Computed values

PET-OMat-S (machine-learned potential) gives the (110) surface of AlSb (F-43m) (11.0 Å film) a surface energy of 0.5 J/m².
r2SCAN+D4 predicts that trigonal ordered Hg0.5Zn0.5O (#156) has a volume of 14 Å³ per atom.